Within r²SCAN, orthorhombic ErSnGe (space group Cmcm) is found to have a magnetic moment per atom of 1.0 μ_B/atom.

The (110) surface of Ba2Mg3Pt2 (space group C2/m) (8.0 Å film) was studied in MACE-MPA-0 (machine-learned potential), where its surface energy σ equals 0.7 J/m2.

Within r²SCAN+D3(BJ)-ATM, a (100)-oriented tetragonal Lu$_2$Cu$_2$In surface (space group P4/mbm) (3.6 Å film) (remark: doubtful: it includes the strain energy of another functional's geometry) is found to have a surface energy σ of 1.6 J/m2.

VSn3SSe7 (space group Pm) was studied in HISS, where its theoretical energy gap equals 0.0 eV.

Pb substituting for Pt in Pt2Te3 (space group R-3c) (1 in 12) was studied in r²SCAN, where its electronic density of states near the Fermi level (within about 0.4 eV) equals 0.498 states/eV per atom.

a (010)-oriented monoclinic Ba$_6$PN$_2$ surface (space group C2/m) (8.2 Å film) was studied in r²SCAN, where its surface energy σ equals 0.3 J/m2.

Within HSE06, a (110)-oriented triclinic RhBi$_2$ surface (9.7 Å film) (remark: doubtful: it includes the strain energy of another functional's geometry) is found to have a surface energy σ of 0.5 J/m2.

A nitrogen substitutional on oxygen (site 3 of 3) in monoclinic KFeTi$_2$O$_6$ (space group C2/c) (1 in 24) was studied in r²SCAN (remark: not the ground state), where its a-axis length equals 9.228 Å, its lattice constant b equals 11.52 Å, its c-axis length equals 6.213 Å, its ⟨d$_{NN}$⟩ (dopant site, 2-fold coordination) equals 1.794 Å and its ΔV/V (per-atom volumes) equals -0.128 %.

trigonal Hf$_6$PdAs$_2$ (space group P31m) was studied in GGA-PBEsol, where its electronic density of states near the Fermi level (within about 0.4 eV) equals 0.613 states/eV per atom.

a (110)-oriented tetragonal MgSc$_3$Pd$_2$ surface (space group P4/mmm) (9.5 Å film) was studied in GGA-PBEsol, where its theoretical energy gap equals 0.0 eV.

Within r²SCAN, a (010)-oriented orthorhombic Pd$_2$NiTe$_2$ surface (space group Ibam) (11.3 Å film) is found to have an electronic density of states near the Fermi level (within about 0.2 eV) of 0.502 states/eV per atom.

Pb substituting for In in Ti6CoIn2 (space group P-62m) (1 in 6) was studied in PET-MAD-S 1.6 (machine-learned potential), where its substitution energy E$_{sub}$ equals 0.2 eV.

Pd4Pt5 (space group I4/mmm) was studied in GGA-PBEsol, where its Debye temperature derived from elastic moduli equals 267.4 K.

tetragonal Mg$_2$Rh$_5$AlB$_2$ (space group P4/mbm) was studied in r²SCAN, where its electronic density of states near the Fermi level (within about 0.4 eV) equals 0.263 states/eV per atom.

The (110) surface of Ni4CuAl3 (space group P4/mmm) (6.1 Å film) was studied in r²SCAN, where its average nearest-neighbor distance equals 2.397 Å, its height difference between the highest and lowest nuclei in the film equals 4.288 Å and its shortest interatomic distance d$_{min}$ equals 2.328 Å.

Cs3Au2I (space group P4/mmm) was studied in GGA-PBEsol, where its theoretical max. energy gap near E$_F$ equals 1.499 eV and its theoretical energy separation between the highest filled and lowest empty states equals 1.499 eV.

Within LDA, Sn3S5Se (space group P31m) is found to have a theoretical energy gap of 0.8 eV.

Within r²SCAN+SOC, the (10-10) surface of MgCuSb (space group P63mc) (15.0 Å film) is found to have a work function Φ of 4.4 eV.

Within GGA-PBEsol, a neutral Al-on-W antisite in WCrFeAl (space group F-43m) (32-atom cell, from the pure elements) is found to have a formation enthalpy of -0.4 eV.

tetragonal CoNi$_2$CuAl$_4$ (space group P4mm) was studied in vdW-DF2, where its electronic density of states near the Fermi level (within about 0.4 eV) equals 0.365 states/eV per atom, its DOS spin polarization near E$_F$ equals 4.72 % and its largest local magnetic moment (spin contribution) equals 0.469 Bohr magnetons.

a (100)-oriented tetragonal Zr$_2$Ni$_2$Ag surface (space group P4/mbm) (10.5 Å film) was studied in LDA (remark: doubtful: it includes the strain energy of another functional's geometry), where its surface energy σ equals 2.2 J/m2.

Within r²SCAN, a copper substitutional on manganese in rhombohedral MnIn$_2$GeO$_6$ (space group R3) (1 in 4) is found to have an a-axis length of 5.298 Å, a c-axis length of 14.04 Å, a ⟨d$_{NN}$⟩ (dopant site, 3-fold coordination) of 1.995 Å and a ΔV/V (per-atom volumes) of -0.815 %.

Nb5Se4 (space group I4/m) was studied in LDA, where its electronic density of states near the Fermi level (within about 0.4 eV) equals 0.568 states/eV per atom.

Within r²SCAN+SOC, a (001)-oriented tetragonal TiNbSb surface (space group P4/nmm) (17.6 Å film) is found to have an electronic density of states near the Fermi level (within about 0.2 eV) of 0.753 states/eV per atom.